Calculated properties

Calculations on N at the symmetric tilt GB in hcp Ru with boundary plane (101̄1) and tilt axis [12̄10] (interstitial, 1.52 solute atoms/nm²) with r2SCAN + Landauer transport (remark: this method missed its lab check on pure metals' clean boundaries) yield a solute-induced increase in specific grain boundary resistance of 0.134 fΩ m², a resistance–area product (RA) of 0.418 fΩ m², an average reflection probability R of 40.4 % and a Landauer G/A of 0.9678 ×10¹⁵ S/m².